compound	symmetry	functional	result
Hf3Cu2Ga4	C2/m	r²SCAN	partial DOS of Hf 5d states at EF per eV and Hf atom 0.72; partial DOS of Cu 3d states at EF per eV and Cu atom 0.13; partial DOS of Ga 4s states at EF per eV and Ga atom 0.009; partial DOS of Ga 4p states at EF per eV and Ga atom 0.18
tetragonal CaPd5In2	I4/mmm	r²SCAN	partial DOS of Ca 3d states at EF per eV and Ca atom 0.21; partial DOS of Pd 4d states at EF per eV and Pd atom 0.23; partial DOS of In 5s states at EF per eV and In atom 0.062; partial DOS of In 5p states at EF per eV and In atom 0.40
Sc2CoPd	Fm-3m	r²SCAN	partial DOS of Sc 3d states at EF per eV and Sc atom 0.43; partial DOS of Co 3d states at EF per eV and Co atom 0.21; partial DOS of Pd 4d states at EF per eV and Pd atom 0.14
tetragonal Nb6PtGa	I4/mmm	r²SCAN	partial DOS of Nb 4d states at EF per eV and Nb atom 0.85; partial DOS of Pt 5d states at EF per eV and Pt atom 0.53; partial DOS of Ga 4s states at EF per eV and Ga atom 0.045; partial DOS of Ga 4p states at EF per eV and Ga atom 0.53
LiBaUTe3	Cmcm	r2SCAN+rVV10	partial DOS of Ba 5d states at EF per eV and Ba atom 0.006; partial DOS of U 6d states at EF per eV and U atom 0.008; partial DOS of U 5f states at EF per eV and U atom 0.20; partial DOS of Te 5s states at EF per eV and Te atom 0.00; partial DOS of Te 5p states at EF per eV and Te atom 0.004
monoclinic V4Ru3Pt2	C2/m	r²SCAN	partial DOS of V 3d states at EF per eV and V atom 0.94; partial DOS of Ru 4d states at EF per eV and Ru atom 0.52; partial DOS of Pt 5d states at EF per eV and Pt atom 0.29
orthorhombic Cu6Au5Si	Immm	r²SCAN	partial DOS of Cu 3d states at EF per eV and Cu atom 0.099; partial DOS of Au 5d states at EF per eV and Au atom 0.075; partial DOS of Si 3p states at EF per eV and Si atom 0.46
Y2SnAs	Cmcm	r2SCAN+rVV10	partial DOS of Y 4d states at EF per eV and Y atom 0.49; partial DOS of Sn 5s states at EF per eV and Sn atom 0.005; partial DOS of Sn 5p states at EF per eV and Sn atom 0.33; partial DOS of As 4s states at EF per eV and As atom 0.00; partial DOS of As 4p states at EF per eV and As atom 0.044
cubic AgV4Te8	F-43m	r2SCAN+rVV10	partial DOS of Ag 4d states at EF per eV and Ag atom 0.15; partial DOS of V 3d states at EF per eV and V atom 0.19; partial DOS of Te 5s states at EF per eV and Te atom 0.002; partial DOS of Te 5p states at EF per eV and Te atom 0.26
tetragonal Cu4Au3	I4/mmm	r²SCAN	partial DOS of Cu 3d states at EF per eV and Cu atom 0.10; partial DOS of Au 5d states at EF per eV and Au atom 0.076
La2Ni3RuAs4	P-4m2	r²SCAN	partial DOS of La 5d states at EF per eV and La atom 0.27; partial DOS of La 4f states at EF per eV and La atom 0.058; partial DOS of Ni 3d states at EF per eV and Ni atom 0.25; partial DOS of Ru 4d states at EF per eV and Ru atom 0.72; partial DOS of As 4s states at EF per eV and As atom 0.022; partial DOS of As 4p states at EF per eV and As atom 0.17
orthorhombic FeCo6Ni	Amm2	r²SCAN	partial DOS of Fe 3d states at EF per eV and Fe atom 0.63; partial DOS of Co 3d states at EF per eV and Co atom 0.74; partial DOS of Ni 3d states at EF per eV and Ni atom 0.43
tetragonal Y2Ir4CuGa3	P-4m2	r²SCAN	partial DOS of Y 4d states at EF per eV and Y atom 0.34; partial DOS of Ir 5d states at EF per eV and Ir atom 0.47; partial DOS of Cu 3d states at EF per eV and Cu atom 0.12; partial DOS of Ga 4s states at EF per eV and Ga atom 0.049; partial DOS of Ga 4p states at EF per eV and Ga atom 0.30
monoclinic La2Os2Ge2C	C2/m	r²SCAN	partial DOS of La 5d states at EF per eV and La atom 0.62; partial DOS of La 4f states at EF per eV and La atom 0.076; partial DOS of Os 5d states at EF per eV and Os atom 0.57; partial DOS of Ge 4s states at EF per eV and Ge atom 0.026; partial DOS of Ge 4p states at EF per eV and Ge atom 0.24; partial DOS of C 2p states at EF per eV and C atom 0.11
Hf2Rh3	C2/m	r²SCAN	partial DOS of Hf 5d states at EF per eV and Hf atom 0.30; partial DOS of Rh 4d states at EF per eV and Rh atom 0.28
trigonal La2Pd12As7	P-3	r²SCAN	partial DOS of La 5d states at EF per eV and La atom 0.56; partial DOS of La 4f states at EF per eV and La atom 0.082; partial DOS of Pd 4d states at EF per eV and Pd atom 0.34; partial DOS of As 4s states at EF per eV and As atom 0.038; partial DOS of As 4p states at EF per eV and As atom 0.45
cubic Ba2PdAu	Fm-3m	r²SCAN	partial DOS of Ba 5d states at EF per eV and Ba atom 0.66; partial DOS of Pd 4d states at EF per eV and Pd atom 0.080; partial DOS of Au 5d states at EF per eV and Au atom 0.032
monoclinic ordered Y3PtTe1.5Se0.5	C2/m	r2SCAN+rVV10	partial DOS of Y 4d states at EF per eV and Y atom 0.70; partial DOS of Pt 5d states at EF per eV and Pt atom 0.062; partial DOS of Te 5s states at EF per eV and Te atom 0.006; partial DOS of Te 5p states at EF per eV and Te atom 0.11; partial DOS of Se 4p states at EF per eV and Se atom 0.049
monoclinic Rh2Ga9	P21/c	r²SCAN	partial DOS of Rh 4d states at EF per eV and Rh atom 0.19; partial DOS of Ga 4s states at EF per eV and Ga atom 0.049; partial DOS of Ga 4p states at EF per eV and Ga atom 0.17
orthorhombic EuCd2	Imma	r²SCAN	partial DOS of Eu 5d states at EF per eV and Eu atom 0.86; partial DOS of Eu 4f states at EF per eV and Eu atom 0.43; partial DOS of Cd 4d states at EF per eV and Cd atom 0.005
orthorhombic Ba3AgTl2	Cmmm	r²SCAN	partial DOS of Ba 5d states at EF per eV and Ba atom 0.50; partial DOS of Ag 4d states at EF per eV and Ag atom 0.016; partial DOS of Tl 6s states at EF per eV and Tl atom 0.035; partial DOS of Tl 6p states at EF per eV and Tl atom 0.47
W3Mo5	Pmm2	r²SCAN	partial DOS of W 5d states at EF per eV and W atom 0.37; partial DOS of Mo 4d states at EF per eV and Mo atom 0.48
La3RhPdPtSn3	P-6	r²SCAN	partial DOS of Sn 5p states at EF per eV and Sn atom 0.27
Ba4Pt2Au5	P2/m	r²SCAN	partial DOS of Ba 5d states at EF per eV and Ba atom 0.26; partial DOS of Pt 5d states at EF per eV and Pt atom 0.21; partial DOS of Au 5d states at EF per eV and Au atom 0.043